DFT results

The (010) surface of AlCdAsS (space group Pmn2_1) was studied in r²SCAN, where its E_vac − E_VBM equals 5.37 eV.
Sr3Lu(BO3)3 (space group Cmc21) was studied in r2SCAN+U ΔSCF, scaled to measurement (remark: in a strongly distorted host), where its estimated position of the lowest-energy 4f–5d absorption of trivalent cerium equals 3.19 eV.